Computed values

We ran r²SCAN+U on Mg3VO4 (Cmmm) and found that its cv at 298 K is 0.794 kJ/(kg K).
When ZrF4 (P21/c) is calculated with r2SCAN, the cv at 298 K is 0.612 kJ/(kg K).
When Ca2MnSbO6 (P-1) is calculated with r²SCAN+U, the cv at 298 K is 0.550 kJ/(kg K).
When Ti3O5 (C2/m) is calculated with r²SCAN+U, the cv at 298 K is 0.672 kJ/(kg K).
We ran r2SCAN on K2TeO3 (P-3) and found that its cv at 298 K is 0.501 kJ/(kg K).
When BaSrTe2 (P4/mmm) is calculated with r²SCAN+rVV10, the cv at 298 K is 0.204 kJ/(kg K).
We ran r2SCAN on K2NiF4-type Ca2SiO4 and found that its cv at 298 K is 0.735 kJ/(kg K).
We ran r²SCAN+U on LiMnF4 (P21/c) and found that its cv at 298 K is 0.893 kJ/(kg K).